Q: What does HSE06 give for trigonal VMoAs2 (P-3m1) (constrained to the VMoP2 lattice)?
A: The density of states within about 0.2 eV of the Fermi energy is 0.386 states/eV per atom and the mean carrier speed at the Fermi energy is 4.668 10⁵ m/s.

Q: What does PBEsol give for monoclinic Hf3TiRu2Pt2Sb4 (C2)?
A: The V/N is 20 A^3/atom.